Simulation summary

cubic Mo3Si (space group Pm-3n, #223), one Ar atom captured by the Si monovacancy / PBEsol on rescaled r²SCAN geometries (remark: not checked against measurements; the small cell strains the interstitial, raising its energy) / log10 of the vacancies per host atom needed to trap half of the Ar (100 °C): -91.5 / log10 of the vacancies per host atom needed to trap half of the Ar (400 °C): -51.3 / log10 of the vacancies per host atom needed to trap half of the Ar (800 °C): -32.7
cubic HfN (space group Fm-3m, #225), one Ar atom captured by the N monovacancy / r²SCAN+rVV10 on rescaled r²SCAN geometries (remark: not checked against measurements; the small cell strains the interstitial, raising its energy) / log10 of the vacancies per host atom needed to trap half of the Ar (100 °C): -52.8 / log10 of the vacancies per host atom needed to trap half of the Ar (400 °C): -29.2 / log10 of the vacancies per host atom needed to trap half of the Ar (800 °C): -18.3
trigonal NTa2 (space group P-31m, #162), one Ar atom captured by the Ta monovacancy / r²SCAN+rVV10 on rescaled r²SCAN geometries (remark: not checked against measurements; the lowest interstitial has a host atom off its site, which may take a high barrier to reach; in the undisturbed crystal it would dissolve less, bind to vacancies more strongly and perhaps move faster) / log10 of the vacancies per host atom needed to trap half of the Ar (100 °C): -87.9 / log10 of the vacancies per host atom needed to trap half of the Ar (400 °C): -48.8 / log10 of the vacancies per host atom needed to trap half of the Ar (800 °C): -30.7
hexagonal NTa (space group P-6m2, #187), one Ar atom captured by the Ta monovacancy / PBEsol on rescaled r²SCAN geometries (remark: not checked against measurements; the small cell strains the interstitial, raising its energy; a lower, broken-up form of the interstitial isn't counted) / log10 of the vacancies per host atom needed to trap half of the Ar (100 °C): -136.5 / log10 of the vacancies per host atom needed to trap half of the Ar (400 °C): -75.6 / log10 of the vacancies per host atom needed to trap half of the Ar (800 °C): -47.4
hexagonal Ti (space group P63/mmc, #194), Ar at a vacancy trap site / PBEsol on rescaled r²SCAN geometries (remark: not checked against measurements) / log10 of the vacancies per host atom needed to trap half of the Ar (100 °C): -34.8 / log10 of the vacancies per host atom needed to trap half of the Ar (400 °C): -20.1 / log10 of the vacancies per host atom needed to trap half of the Ar (800 °C): -13.3